O-deficient, Fe-doped monoclinic Hf$_{0.5}$Zr$_{0.5}$O$_2$ (P21/c), 6.25% of cation sites holding Fe and 1.56% of O sites empty for charge neutrality, unstressed, disorder represented by a single Hf$_{15}$Zr$_{15}$Fe$_2$O$_{63}$ quasirandom cell | r2SCAN+rVV10 | Fe effective coordination number: 5.4 | average length of bonds to Fe: 2.037 Å | Hf effective coordination number: 6.7 | average length of bonds to Hf: 2.125 Å | Zr effective coordination number: 6.6 | average length of bonds to Zr: 2.133 Å
Fe:ZrO$_2$ in the antipolar Pbca phase, 12.5 cation% Fe, with compensating V_O on 3.12% of O sites, unstressed, disorder represented by a single Zr$_{28}$Fe$_4$O$_{62}$ quasirandom cell | r2SCAN+rVV10 | Fe effective coordination number: 5.8 | average length of bonds to Fe: 2.051 Å | Zr effective coordination number: 6.6 | average length of bonds to Zr: 2.138 Å | O effective coordination number: 3.4 | average length of bonds to O: 2.126 Å